Crystal, Symmetry, Case, Method, M_tot per cell [μ_B], Highest spin moment of any atom [μ_B]
SiO2, R32, "Al(Si) center, 1 out of 9", GGA-PBE, 1.001, 0.158